Simulation summary

compound	symmetry	system	functional	remark	result
clean (0001)-oriented α-Al2O3 slab	-	etch step CHF3(g) → CF2 (near the surface, with no covalent bond to it) + F (on 1 Al) + H (on 1 O) (CHF3 breaking its C-F bond), 1.37 nm² cell	transition-state theory on r²SCAN+rVV10	not checked against measurements	log10 of the rate of passing over the activation barrier in s⁻¹ per available site, gas reactant at 1 Torr, 250 °C 4.5; log10 of the rate of passing over the activation barrier in s⁻¹ per available site, gas reactant at 1 Torr, 600 °C 3.6; base-10 logarithm of the forward rate constant in s⁻¹ at 25 °C, with the adsorbed state as the initial state 4.7; base-10 logarithm of the forward rate constant in s⁻¹ at 250 °C, with the adsorbed state as the initial state 8.1; base-10 logarithm of the forward rate constant in s⁻¹ at 600 °C, with the adsorbed state as the initial state 10.0
gas-phase dissociative ionization e⁻ + Hf(NH2)(NMe2) → Hf(NMe2)⁺ + NH2 + 2 e⁻	-	-	CCSD(T)//ωB97X-D3(BJ)	not checked against measurements; spin-contaminated	thermochemical threshold at 0 K 10.40 eV
Si-terminated Mo5Si3(110) with an adsorbed F atom	-	-	RPBE//rev-vdW-DF2	the same calculation in rev-vdW-DF2 missed its lab check on binding energies	ΔG_ads (harmonic approximation, 200 °C, 10 Pa) -3.60 eV; ΔG_ads (harmonic approximation, 300 °C, 10 Pa) -3.39 eV; ΔG_ads (harmonic approximation, 400 °C, 10 Pa) -3.19 eV
the gas-phase dissociative electron attachment e⁻ + InH(OH)2 → InH(OH) + OH⁻	-	-	CCSD(T)//ωB97X-D3(BJ)	not checked against measurements	thermochemical threshold at 0 K 2.04 eV
TiN(111) with 1 ML NH on the next N sites and adsorbed SF4	-	coverage 1.08 per nm², intact	r²SCAN+rVV10	an idealized termination	sum of the net atomic Bader charges over the adsorbate -0.22 e; adsorbate-induced work function change 0.98 eV
α-cristobalite SiO2(101) surface with 4.9 single silanol groups per nm²	-	band of the O-H stretch of OH bonded to Hf and Si (one mode per cell) at the reacting site after the step O-H* + Hf(OMe)4 → O-Hf(OMe)3* + MeOH, 1.6 nm² cell	r²SCAN+rVV10	such values missed their lab check in r2SCAN+rVV10; the product may have lower forms	ν̃_harm 3680 1/cm; Morse-estimated fundamental ν_01 3487 1/cm; harmonic wavenumber after deuteration (H → D) 2679 1/cm
the gas-phase ion-pair formation e⁻ + AlH2(OtBu) → AlH(OtBu)⁺ (rearranged) + H⁻ + e⁻	-	-	B2GP-PLYP-D3(BJ)//ωB97X-D3(BJ)	not checked against measurements	thermochemical threshold at 0 K 9.59 eV
aluminum	Fm-3m	Ti_Al–F_Al pair (with F off-center), 108-site supercell, 4.97 Å apart, on lattice sites 3.99 Å apart, sharing no host neighbours, F beside 3 Al	RPBE on rescaled r²SCAN geometries	the same calculation in r2SCAN missed its lab check on indium's pairs in Cu and Ag; takes r2SCAN's k-mesh correction, which is too large for this functional; may include binding to the vacancy beside F; the interaction reaches far, so further shells and periodic images may matter; may not be converged with the k-mesh	E_bind (> 0 attractive, < 0 repulsive) 0.106 eV